Computed values

| Compound | Symmetry | Case | Theory | Remark | Result |
|---|---|---|---|---|---|
| BaYb$_{2}$NiO$_{5}$ | Immm, orthorhombic | - | DFT-r2SCAN | - | mean density of states in a window of roughly ±0.2 eV centred on E$_{F}$ 0.539 states/eV per atom; largest local spin magnetic moment μ$_{spin}$ 1.372 Bohr magnetons |
| Y$_{4}$AsTe$_{3}$(100) | I4/mmm, tetragonal | film thickness 9.0 Å | N12 | doubtful | mean density of states in a window of roughly ±0.2 eV centred on E$_{F}$ 0.449 states/eV per atom |
| Hf$_{4}$C$_{3}$N | - | (110)-cut slab, ~11 Å slab cut parallel to {100} of the cubic parent structure, with Si occupying the outermost C sites | rev-vdW-DF2 | - | mean density of states in a window of roughly ±0.2 eV centred on E$_{F}$ 0.267 states/eV per atom |
| Rh$_{2}$Ni(010) | Pmmn, orthorhombic | film thickness 9.2 Å | DFT-HSE06 | - | mean density of states in a window of roughly ±0.2 eV centred on E$_{F}$ 0.460 states/eV per atom; degree of spin polarisation around E$_{F}$ -43.85 %; largest local spin magnetic moment μ$_{spin}$ 1.396 Bohr magnetons |
| BaPt$_{2}$Ga$_{2}$(100) | P4/nmm, tetragonal | film thickness 6.7 Å | HISS | doubtful | mean density of states in a window of roughly ±0.2 eV centred on E$_{F}$ 0.326 states/eV per atom |
| Sc$_{2}$ZnAl$_{2}$ | P4/mbm, tetragonal | - | DFT-HSE06 | doubtful | mean density of states in a window of roughly ±0.2 eV centred on E$_{F}$ 0.278 states/eV per atom |
| BaSr2Au6 | P6/mmm | (10-10) surface, 21.4 Å film | DFT-r2SCAN | doubtful | mean density of states in a window of roughly ±0.2 eV centred on E$_{F}$ 0.272 states/eV per atom |
| NbIr | - | (101) film, about 9 Å thick | vdW-DF2 | - | mean density of states in a window of roughly ±0.2 eV centred on E$_{F}$ 0.879 states/eV per atom |
| Zr5Rh4Cu | P4/mmm | (110) surface, 7.0 Å film | DFT-r2SCAN | - | mean density of states in a window of roughly ±0.2 eV centred on E$_{F}$ 0.662 states/eV per atom |
| LaY$_{3}$In$_{2}$(110) | Pmc2$_{1}$, orthorhombic | film thickness 9.3 Å | DFT-PBEsol | - | mean density of states in a window of roughly ±0.2 eV centred on E$_{F}$ 1.051 states/eV per atom |
| TiNb$_{4}$C$_{4}$(001) | I4/m, tetragonal | film thickness 4.4 Å | HSE12s | - | mean density of states in a window of roughly ±0.2 eV centred on E$_{F}$ 0.344 states/eV per atom |
| NiCu$_{2}$Sn$_{4}$ | C2/m, monoclinic | - | BEEF-vdW | - | mean density of states in a window of roughly ±0.2 eV centred on E$_{F}$ 0.351 states/eV per atom |
| La$_{3}$ScZn$_{4}$ | P4/mmm, tetragonal | - | DFT-HSE06 | - | mean density of states in a window of roughly ±0.2 eV centred on E$_{F}$ 0.900 states/eV per atom |
| CuAl4 | R-3m | (10-11) surface, 7.3 Å film | DFT (LDA) | doubtful | mean density of states in a window of roughly ±0.2 eV centred on E$_{F}$ 0.325 states/eV per atom |
| LaScNi$_{2}$Si$_{2}$(11-20) | P-3m1, trigonal | film thickness 4.1 Å | EV93 | - | mean density of states in a window of roughly ±0.2 eV centred on E$_{F}$ 0.862 states/eV per atom |
| HfPdIn | P-62m, hexagonal | - | DFT (LDA) | - | mean density of states in a window of roughly ±0.2 eV centred on E$_{F}$ 0.488 states/eV per atom |
| InGa$_{2}$N$_{2}$As(010) | Imm2, orthorhombic | film thickness 5.4 Å | DFT-PBEsol | - | mean density of states in a window of roughly ±0.2 eV centred on E$_{F}$ 0.251 states/eV per atom |
| TiRhSi | Pnma | (100) surface, 6.2 Å film | DFT-r2SCAN | - | mean density of states in a window of roughly ±0.2 eV centred on E$_{F}$ 0.575 states/eV per atom |
| ScZnIn2 | - | (001) film, about 7 Å thick ({0001} on the underlying hexagonal axes), with Mg for the outermost In | DFT-r2SCAN | - | mean density of states in a window of roughly ±0.2 eV centred on E$_{F}$ 0.696 states/eV per atom |
| AgCuNiSn | Ama2, orthorhombic | - | DFT (LDA) | - | mean density of states in a window of roughly ±0.2 eV centred on E$_{F}$ 0.398 states/eV per atom |
| UReB$_{4}$(010) | Cmmm, orthorhombic | film thickness 4.6 Å | DFT-r2SCAN | - | mean density of states in a window of roughly ±0.2 eV centred on E$_{F}$ 0.665 states/eV per atom |
| HfTa$_{3}$C$_{2}$As$_{2}$(11-20) | P3m1, trigonal | film thickness 8.3 Å | DFT-r2SCAN | - | mean density of states in a window of roughly ±0.2 eV centred on E$_{F}$ 0.432 states/eV per atom |
| W$_{2}$Mo | - | (101)-cut slab, ~12 Å slab cut parallel to {310} of the cubic parent structure, with Cr occupying the outermost W sites | DFT-PBEsol | - | mean density of states in a window of roughly ±0.2 eV centred on E$_{F}$ 0.827 states/eV per atom; degree of spin polarisation around E$_{F}$ 18.45 %; largest local spin magnetic moment μ$_{spin}$ 1.738 Bohr magnetons |
| MnCuGa(10-10) | P-62m, hexagonal | film thickness 14.1 Å | r²SCAN+rVV10 | - | mean density of states in a window of roughly ±0.2 eV centred on E$_{F}$ 0.447 states/eV per atom; degree of spin polarisation around E$_{F}$ -33.29 %; largest local spin magnetic moment μ$_{spin}$ 4.081 Bohr magnetons |